Within a learned potential, on slabs that it relaxed and DFT didn't, CsO6Ti3 (#12) is found to have a ⟨γ⟩_Wulff (MLIP-relaxed slabs, not DFT-relaxed) of 0.65 J/m², an area fraction of the dominant facet family in the Wulff shape (MLIP-relaxed slabs, no DFT relaxation) of 41 %, a Wulff shape flatness (MLIP-relaxed slabs, no DFT relaxation) of 2.03, an equilibrium morphology elongation (slabs optimised with an ML potential, not with DFT) of 1.31 and an ECS sphericity from MLFF-relaxed slabs without DFT relaxation of 0.82.
Within r2SCAN, Mn2O3 (R-3) is found to have a formation energy from the elements of -2.05 eV atom⁻¹. In experiments on Mn2O3 (phase not stated), the formation enthalpy is -228.4 kcal/mol, or -1.981 eV/atom (single crystal, 298 K).